{"compound": "K2Mn3S4", "space_group": "P2/c", "method": "r2SCAN meta-GGA", "remark": "not the ground state", "max. atomic spin moment ms [μB]": 4.392}
{"compound": "Ga7P2Sb5", "space_group": "Cm", "system": "silicon-on-gallium substitution (site 1 of 7), 1 in 21", "method": "SOGGA11", "ΔE_sub [eV]": 0.78}